Calculated properties

SrS2O (Aea2, #41); LAK (remark: doubtful: the cell and its end members may not have kept one structure); mixing energy relative to SrS3 and SrO3 in the Aea2 structure: 95.47 meV atom⁻¹